Computed values

Q: What does r2SCAN+rVV10 give for SrTcBr6 [C2/m]?
A: The ⟨V_Bader⟩(Sr) is 20.0 Å3, the ⟨V_Bader⟩(Tc) is 13.8 Å3 and the ⟨V_Bader⟩(Br) is 36.4 Å3.

Task: estimate the r2SCAN result for ErNiBC [P4/nmm].
Answer: ⟨V_Bader⟩(Er) 13.4 Å3, ⟨V_Bader⟩(Ni) 11.8 Å3, ⟨V_Bader⟩(B) 6.4 Å3 and ⟨V_Bader⟩(C) 15.3 Å3

Q: What does r2SCAN give for BaSr2(AsO4)2 [R-3m]?
A: The ⟨V_Bader⟩(Ba) is 22.5 Å3, the ⟨V_Bader⟩(Sr) is 16.5 Å3, the ⟨V_Bader⟩(As) is 7.5 Å3 and the ⟨V_Bader⟩(O) is 14.6 Å3.

Task: estimate the r2SCAN result for Hf2AgAu [P4mm].
Answer: ⟨V_Bader⟩(Hf) 17.2 Å3, ⟨V_Bader⟩(Ag) 19.5 Å3 and ⟨V_Bader⟩(Au) 22.6 Å3

Task: estimate the r2SCAN+rVV10 result for Ba3MgGa [Cmcm].
Answer: ⟨V_Bader⟩(Ba) 39.2 Å3, ⟨V_Bader⟩(Mg) 41.9 Å3 and ⟨V_Bader⟩(Ga) 48.3 Å3

Q: What does r2SCAN+rVV10 give for Ba2SiAsP [Pmmn]?
A: The ⟨V_Bader⟩(Ba) is 28.7 Å3, the ⟨V_Bader⟩(Si) is 19.7 Å3, the ⟨V_Bader⟩(As) is 39.8 Å3 and the ⟨V_Bader⟩(P) is 31.2 Å3.

Q: What does r2SCAN give for NiPd5 [P4/mmm]?
A: The ⟨V_Bader⟩(Ni) is 10.5 Å3 and the ⟨V_Bader⟩(Pd) is 15.1 Å3.

Q: What does r2SCAN+rVV10 give for CaZn2Br6·6H2O [C2/m]?
A: The ⟨V_Bader⟩(Ca) is 12.4 Å3, the ⟨V_Bader⟩(Zn) is 13.7 Å3, the ⟨V_Bader⟩(O) is 19.9 Å3, the ⟨V_Bader⟩(H) is 2.5 Å3 and the ⟨V_Bader⟩(Br) is 38.4 Å3.